{"compound": "Al3CoRu2", "space_group": "No. 65", "system": "(100)-oriented surface, 8.3-Å-thick slab", "method": "PBEsol", "average DOS within approximately ±0.2 eV of the Fermi level [states/eV per atom]": 0.935}
{"compound": "HgMgSeTe", "space_group": "No. 156", "system": "(11-20)-oriented surface, 8.9-Å-thick slab", "method": "PBEsol", "average nearest-neighbor distance [angstrom]": 2.614, "distance between the top and bottom atomic planes of the slab [angstrom]": 7.387, "minimum atomic pair distance r_min [angstrom]": 2.512}
{"compound": "SnSi3Ge4", "space_group": "No. 38", "method": "PBE", "mean atomic volume [A^3/atom]": 23.9}
{"compound": "WSTe", "space_group": "No. 160", "system": "2D form, number of layers: 1", "method": "HSEsol", "theoretical band-gap energy [eV]": 1.85}
{"compound": "NbTaO4", "space_group": "No. 47", "method": "LDA", "mean atomic volume [A^3/atom]": 11.4}
{"compound": "TiTa2NbO8", "space_group": "No. 2", "method": "MACE-MPA-0 (machine-learned potential)", "mean atomic volume [A^3/atom]": 11.8}
{"compound": "anti-ThCr2Si2-type BiLa2O2", "system": "substitutional antimony on the bismuth site, 1/5 substitution", "method": "r2SCAN", "average DOS within approximately ±0.4 eV of the Fermi level [states/eV per atom]": 0.159}
{"compound": "W3MoSe4Te4", "space_group": "P3m1", "system": "Br substituting for Se (site 3 of 4), 1 in 12", "method": "PBE+D3(BJ)", "substitution energy [eV]": 1.37}